Computed values

Calculations on AuLaCaSSe2 (space group No. 63) with DFT (r2SCAN) yield a volume per atom of 25.0 Å3/atom.

With DFT (PBEsol), we obtain for Zr5Sc (space group No. 8) (pressure: 1 GPa) a volume per atom of 22.3 Å3/atom.